Computed values

## B1 In1 N2 in P-4m2, No. 115, ε_biax = -1.5% in the (110) plane
r2SCAN+rVV10 results
energy relative to the unstrained cell: 5.531 meV/atom
mean in-plane stress, positive in tension: -5.904 GPa

## BaTa2O6 in P-31m, +3% biaxial strain in the (11-20) plane
GGA-PBEsol results
energy relative to the unstrained cell: 10.90 meV/atom
mean in-plane stress, positive in tension: 3.729 GPa

## Ga1 Rh1 S1 in Pmn2_1, No. 31, -2% strain applied along the [010] axis
rMS-RPBEl results
energy relative to the unstrained cell: 4.102 meV/atom
uniaxial stress, positive in tension: -3.838 GPa

## Cs2 F4 Sr1 in I4/mmm, No. 139, +1% biaxial (001) strain at constant perpendicular cell length
r2SCAN+rVV10+SOC results
energy relative to the unstrained cell: 1.281 meV/atom
mean in-plane stress, positive in tension: 0.857 GPa